DFT results

Within DFT-PBEsol, ordered CdS₀.₂Se₀.₈ (Cm, monoclinic) is found to have a lattice parameter a of 7.395 angstrom, a length of lattice vector b of 4.269 angstrom and a lattice constant c of 17.61 angstrom.